## SrB<sub>2</sub>SiO<sub>6</sub> [R-3]
HSE06 results
lowest Γ-point phonon frequency excluding acoustic modes (imaginary reported as negative): 136.3 cm^-1

## LiCu<sub>3</sub>TiTe<sub>4</sub> [P-43m], (111) plane strained biaxially by +1.5%
HSEsol+SOC results
lowest Γ-point phonon frequency excluding acoustic modes (imaginary reported as negative): 57.06 cm^-1